Simulation summary

compound	case	method	remark	ΔEB(O 1s, initial state) with respect to the pristine-film O average [eV]	O 1s binding energy shift without final-state effects, relative to the same atom in the absence of the defect [eV]
low-density non-crystalline InGaZnO4 (mass density 5.53 g/cm³)	O atom (bonded to 1 In, 2 Ga and 1 Zn; 3.81 Å from the defect) at interstitial H (charge +1; as a hydroxyl; nearest metals Ga at 2.3 Å, Zn at 2.6 Å, Zn at 2.7 Å, Ga at 2.9 Å and In at 3.1 Å)	r²SCAN	not checked against measurements; a learned potential made the glass; without the cell's charged background, about 0.2 eV higher per unit of positive charge; with the core hole its sign may differ	0.67	0.25